HSE06-D3(BJ)//r2SCAN+rVV10 gives the reaction O-Hf(C5H5)(NMe2)2* → O-HfH(C5H5)(NMe2)* + MeN=CH2 (β-hydride elimination; following O-H* + HfCp(NMe2)3 → O-Hf(C5H5)(NMe2)2* + HNMe2; the grafted Hf is bonded to one O of the surface) on low-cristobalite SiO$_2$(101) with 4.9 single silanol groups per square nanometre (1.63 nm² surface cell) (remark: not checked against measurements; a lower path may exist) a forward activation energy of 2.17 eV, a reverse barrier height with respect to the products in their adsorbed state of 0.52 eV and an overall energy barrier including desorption (largest rise from any state to a later one) of 2.37 eV.